CuAlSi2As4 (space group I-4), gap: HSE06, wavelength: 589, thickness: 500 / r2SCAN with independent particles and HSE06's gap, where absorption reaches 1 per μm / absorption onset (α = 1 μm⁻¹): 1.87 eV
Sr3GeN (space group Pm-3m) / r2SCAN / largest atom-resolved magnetic moment: 0.31 Bohr magnetons / magnetic polarization J: 0.04 T / magnitude of the spin polarization at the Fermi level: 50 % / ferromagnetic stabilization energy relative to the lowest competing magnetic order: 8 meV per magnetic atom